First-principles data

- AgIrS₂ [No. 194], 193Ir Mössbauer spectrum: r2SCAN nuclear quadrupole splitting of Ir 2.11 mm/s, principal EFG component Vzz at the Ir site 13.7 ×10²¹ V/m², Ir quadrupolar asymmetry parameter ηQ 0.00
- Nb₁₄IrPd [No. 65], 193Ir Mössbauer spectrum: r2SCAN nuclear quadrupole splitting of Ir 3.87 mm/s, principal EFG component Vzz at the Ir site 24.8 ×10²¹ V/m², Ir quadrupolar asymmetry parameter ηQ 0.27
- Pt₂Cu₅Au₂ [No. 12], 197Au Mössbauer spectrum: r2SCAN nuclear quadrupole splitting of Au 0.64 mm/s, principal EFG component Vzz at the Au site 5.91 ×10²¹ V/m², Au quadrupolar asymmetry parameter ηQ 0.41
- AuIn₅Te₈ [No. 5], 197Au Mössbauer spectrum: r2SCAN+rVV10 nuclear quadrupole splitting of Au 0.26 mm/s, principal EFG component Vzz at the Au site 2.47 ×10²¹ V/m², Au quadrupolar asymmetry parameter ηQ 0.07
- IrV₂Te₆ [No. 12], 193Ir Mössbauer spectrum: r2SCAN nuclear quadrupole splitting of Ir 1.69 mm/s, principal EFG component Vzz at the Ir site 10.9 ×10²¹ V/m², Ir quadrupolar asymmetry parameter ηQ 0.22
- La₅Cu₄AuAl₁₅ [No. 107], 197Au Mössbauer spectrum: r2SCAN nuclear quadrupole splitting of Au 0.06 mm/s
- Y₂AuGa [No. 38], 197Au Mössbauer spectrum: r2SCAN nuclear quadrupole splitting of Au 2.93 mm/s, principal EFG component Vzz at the Au site 27.3 ×10²¹ V/m², Au quadrupolar asymmetry parameter ηQ 0.26
- DyIr₂Si₂ [No. 139], 193Ir Mössbauer spectrum: r2SCAN nuclear quadrupole splitting of Ir -0.40 mm/s, principal EFG component Vzz at the Ir site -2.62 ×10²¹ V/m², Ir quadrupolar asymmetry parameter ηQ 0.00
- SrIrGa₃Al [No. 51], 193Ir Mössbauer spectrum: r2SCAN nuclear quadrupole splitting of Ir 0.65 mm/s, principal EFG component Vzz at the Ir site 4.18 ×10²¹ V/m², Ir quadrupolar asymmetry parameter ηQ 0.27
- Sc₂RuIrGa₄ [No. 38], 193Ir Mössbauer spectrum: r2SCAN nuclear quadrupole splitting of Ir 2.91 mm/s, principal EFG component Vzz at the Ir site 18.5 ×10²¹ V/m², Ir quadrupolar asymmetry parameter ηQ 0.33
- Ca₃Au₂Sn₄ [No. 12], 197Au Mössbauer spectrum: r2SCAN nuclear quadrupole splitting of Au 2.47 mm/s, principal EFG component Vzz at the Au site 22.7 ×10²¹ V/m², Au quadrupolar asymmetry parameter ηQ 0.38
- Au₂InSn [No. 59], 197Au Mössbauer spectrum: r2SCAN nuclear quadrupole splitting of Au -1.57 mm/s, principal EFG component Vzz at the Au site -14.8 ×10²¹ V/m², Au quadrupolar asymmetry parameter ηQ 0.11
- HfRh₂IrB [No. 123], 193Ir Mössbauer spectrum: r2SCAN nuclear quadrupole splitting of Ir -2.72 mm/s, principal EFG component Vzz at the Ir site -17.6 ×10²¹ V/m², Ir quadrupolar asymmetry parameter ηQ 0.00
- CaAu₂In₅ [No. 71], 197Au Mössbauer spectrum: r2SCAN nuclear quadrupole splitting of Au -1.09 mm/s, principal EFG component Vzz at the Au site -9.83 ×10²¹ V/m², Au quadrupolar asymmetry parameter ηQ 0.52
- LaMgAuTe₃ [No. 11], 197Au Mössbauer spectrum: r2SCAN+rVV10 nuclear quadrupole splitting of Au 0.90 mm/s, principal EFG component Vzz at the Au site 8.21 ×10²¹ V/m², Au quadrupolar asymmetry parameter ηQ 0.48
- RbAu₃Se₂ [No. 164], 197Au Mössbauer spectrum: r2SCAN+rVV10 nuclear quadrupole splitting of Au -4.01 mm/s, principal EFG component Vzz at the Au site -37.7 ×10²¹ V/m², Au quadrupolar asymmetry parameter ηQ 0.13
- Rb₅Au₂OCl [No. 71], 197Au Mössbauer spectrum: r2SCAN+rVV10 nuclear quadrupole splitting of Au -0.16 mm/s, principal EFG component Vzz at the Au site -1.44 ×10²¹ V/m², Au quadrupolar asymmetry parameter ηQ 0.71
- SrIrIn₄ [No. 63], 193Ir Mössbauer spectrum: r2SCAN nuclear quadrupole splitting of Ir 1.03 mm/s, principal EFG component Vzz at the Ir site 5.93 ×10²¹ V/m², Ir quadrupolar asymmetry parameter ηQ 0.92
- Ir2AgGa2 [P4/mbm], 193Ir Mössbauer spectrum: r2SCAN nuclear quadrupole splitting of Ir -2.99 mm/s, principal EFG component Vzz at the Ir site -17.9 ×10²¹ V/m², Ir quadrupolar asymmetry parameter ηQ 0.72
- Sc₄Rh₂PdAu [No. 166], 197Au Mössbauer spectrum: r2SCAN nuclear quadrupole splitting of Au -0.02 mm/s
- Pt₃AgAu₂ [No. 164], 197Au Mössbauer spectrum: r2SCAN nuclear quadrupole splitting of Au -0.30 mm/s, principal EFG component Vzz at the Au site -2.84 ×10²¹ V/m², Au quadrupolar asymmetry parameter ηQ 0.00
- Sc5Rh4Au [P4/mmm], 197Au Mössbauer spectrum: r2SCAN nuclear quadrupole splitting of Au 0.21 mm/s, principal EFG component Vzz at the Au site 2.02 ×10²¹ V/m², Au quadrupolar asymmetry parameter ηQ 0.00
- AuGeTe [No. 14], 197Au Mössbauer spectrum: r2SCAN+rVV10 nuclear quadrupole splitting of Au 2.29 mm/s, principal EFG component Vzz at the Au site 21.3 ×10²¹ V/m², Au quadrupolar asymmetry parameter ηQ 0.24
- MnFe₁₄Ir [No. 65], 193Ir Mössbauer spectrum: r2SCAN nuclear quadrupole splitting of Ir -0.46 mm/s, principal EFG component Vzz at the Ir site -2.67 ×10²¹ V/m², Ir quadrupolar asymmetry parameter ηQ 0.90
- Y6IrI10 [P-1], 193Ir Mössbauer spectrum: r2SCAN+rVV10 nuclear quadrupole splitting of Ir 7.56 mm/s, principal EFG component Vzz at the Ir site 49.0 ×10²¹ V/m², Ir quadrupolar asymmetry parameter ηQ 0.05
- FeCo₂Ir [No. 225], 193Ir Mössbauer spectrum: r2SCAN nuclear quadrupole splitting of Ir 0.00 mm/s
- BaAuAl₂Ge [No. 107], 197Au Mössbauer spectrum: r2SCAN nuclear quadrupole splitting of Au 0.48 mm/s, principal EFG component Vzz at the Au site 4.52 ×10²¹ V/m², Au quadrupolar asymmetry parameter ηQ 0.00
- CaAuCd [Pnma], 197Au Mössbauer spectrum: r2SCAN nuclear quadrupole splitting of Au 2.35 mm/s, principal EFG component Vzz at the Au site 19.5 ×10²¹ V/m², Au quadrupolar asymmetry parameter ηQ 0.95
- FeAu₂CrS₄ [No. 164], 197Au Mössbauer spectrum: r2SCAN nuclear quadrupole splitting of Au -4.83 mm/s, principal EFG component Vzz at the Au site -45.5 ×10²¹ V/m², Au quadrupolar asymmetry parameter ηQ 0.01
- Mg₄AuSn₂ [No. 65], 197Au Mössbauer spectrum: r2SCAN nuclear quadrupole splitting of Au -1.95 mm/s, principal EFG component Vzz at the Au site -17.4 ×10²¹ V/m², Au quadrupolar asymmetry parameter ηQ 0.58
- Y2Ir2Cu [Immm], 193Ir Mössbauer spectrum: r2SCAN nuclear quadrupole splitting of Ir -5.67 mm/s, principal EFG component Vzz at the Ir site -33.7 ×10²¹ V/m², Ir quadrupolar asymmetry parameter ηQ 0.76
- MgPdAuZn [No. 47], 197Au Mössbauer spectrum: r2SCAN nuclear quadrupole splitting of Au 1.47 mm/s, principal EFG component Vzz at the Au site 13.6 ×10²¹ V/m², Au quadrupolar asymmetry parameter ηQ 0.33